Calculated properties

rev-vdW-DF2 predicts that the coincidence interface of C54 TiSi2(001) with two sheets of graphene (matched at 1:4 surface cells, rotated by 0.1°, graphene strained by -2.8% and -3.4%, with a the shortest axis and c the longest) (remark: not checked against measurements; an idealized interface; the partner is strained, as a thick film wouldn't be; a lower structure may exist) has a work of separation for cleavage within the TiSi2, with its interfacial layer left attached of 3.53 J m-2.
PBEsol predicts that the coincidence interface of C54 TiSi2(001) with Si-terminated 3C-SiC(111) (matched at 3:7 surface cells, rotated by 10.7°, SiC strained by 1.6% and 1%, with a the shortest axis and c the longest) (remark: not checked against measurements; an idealized interface; its electronic or magnetic state is unsure) has a work of separation for cleavage within the TiSi2, with its interfacial layer left attached of 3.23 J m-2.